First-principles data

crystal & space group & functional & result \\
\hline
Ti$_{3}$C$_{2}$N & Immm, No. 71 & r2SCAN & transport spin polarisation P$_{t}$ (negative for minority spin) 0.00 %; min. plasma freq. over all directions 4.96 eV; highest Drude plasma frequency along any direction 5.66 eV; electron mean free path–resistivity product λρ_0 12.0 10⁻¹⁶ Ω m²; best-axis ρλ product 10.6 10⁻¹⁶ Ω m²; worst-axis ρλ product 13.1 10⁻¹⁶ Ω m² \\
MoMn$_{3}$B$_{4}$ & Pmm2, No. 25 & r2SCAN & E$_{form}$ -0.47 eV/atom \\
BaBS3 & P21/c & r2SCAN & bulk elastic modulus 26 GPa \\
Ca$_{6}$AlCr$_{3}$Si$_{6}$O$_{24}$ & C2/c, No. 15 & r2SCAN+U & volume per atom 10.7 A^3/atom \\